Simulation summary

MnP-type WP(101) surface (Pnma), P termination above P and W / DFT-r2SCAN / E_surf: 1.53 J/m²
CaMgB14(011) surface (Imma), CaB2 termination above 2 B / DFT-r2SCAN / E_surf: 2.74 J/m²
Ca2B6O11(010) surface (P21/c), O termination above Ca, O and BO / DFT-r2SCAN / E_surf: 0.93 J/m²
Ti8C2N3(110) surface (C2/m), 2 Ti termination above CN / DFT-r2SCAN / E_surf: 2.57 J/m²
Ba2Pd5In4(010) surface (Fmmm), a half-occupied layer of Ba2Pd termination above 2 In / DFT-r2SCAN / E_surf: 0.78 J/m²
La2CuSbS5(100) surface (Ima2), a half-occupied layer of LaSbS termination above 2 S / DFT-r2SCAN / E_surf: 0.71 J/m²
ScPdGa2(001) surface (Cmcm), Ga termination above ScPd / DFT-r2SCAN / E_surf: 1.59 J/m²
La5Si2Bi2(001) surface (Cmce), 2 La termination above Si / r2SCAN+rVV10 / E_surf: 0.88 J/m²
HfS2 (P21/m), (100) surface, ending in 2 S over Hf / DFT-r2SCAN / E_surf: 0.23 J/m²
MnGeO3 (C2/c), (010) surface, ending in 2 O over Mn / r2SCAN+U / E_surf: 0.80 J/m²
walstromite (BaCa2Si3O9), (001) facet, O termination above 2 O / DFT-r2SCAN / E_surf: 0.42 J/m²
Ag2HgGeSe4(110) surface (I-42m), a half-occupied layer of Ag termination above Se / r2SCAN+rVV10 / E_surf: 0.46 J/m²